DFT results

NH2NH(ads) → NH2N(ads) + H(ads) on TiN(100) with mixed N/Ti termination; harmonic transition-state theory on RPBE//rev-vdW-DF2; log10 of the rate constant of the forward reaction in s⁻¹ at 200 °C: -3.3; log10 of the rate constant of the forward reaction in s⁻¹ at 300 °C: -0.6; log10 of the rate constant of the forward reaction in s⁻¹ at 400 °C: 1.3; log10 of the reverse reaction rate per site in s⁻¹ at unit coverages and 300 °C: 8.1
wurtzite AlN with Sc on 25% of the cation sites, (0001) film at -1% biaxial strain, one quasi-random Al36Sc12N48 cell; LDA (remark: not checked against measurements); ε_11^S (static, ⊥ c): 9.28; ε_zz (static, z ∥ c) at constant strain: 11.94